Computed values

compound, symmetry, theory, intrinsic thermopower at 300 K with a scattering rate proportional to the density of states [uV/K], intrinsic thermopower at 600 K with a scattering rate proportional to the density of states [uV/K], intrinsic thermopower at 900 K with a scattering rate proportional to the density of states [uV/K]
cubic ScCu4In, "F-43m, cubic", HSE06+SOC, -76, -84, -72